formula; symmetry; system; theory; remark; maximum zone-center phonon frequency (no LO-TO splitting) [1/cm]
trigonal dizirconium carbide; P-31m; -; PBEsol; without LO-TO splitting; 553
Cs2HgGeCl6; Fm-3m; -; PBEsol; without LO-TO splitting; 236
PbCd2ZnSe4; Pm; +2.4% biaxial strain in the (001) plane; HSE06; without LO-TO splitting; 207
orthorhombic BaPb2O3; Immm; -; MACE-MPA-0 (machine-learned potential); without LO-TO splitting; 282
orthorhombic LiMg2Hf3Ir6; Immm; -; PBEsol; without LO-TO splitting; 415
monoclinic AuZrPO5; C2/c; -; r2SCAN; without LO-TO splitting; 1080
orthorhombic CdSnGeO4; Pmc21; -; r2SCAN; without LO-TO splitting; 672
monoclinic lutetium pyrosilicate; C2/m; at 16 gigapascals; PBEsol; without LO-TO splitting; 1121